{"compound": "FeNi", "space_group": "R-3m", "system": "neutral vacancy on the Fe sublattice (V_Fe), 32-atom cell, Ni-rich", "method": "r2SCAN+rVV10", "remark": "doubtful: it includes the strain energy of another functional's geometry", "formation energy [eV]": 1.58}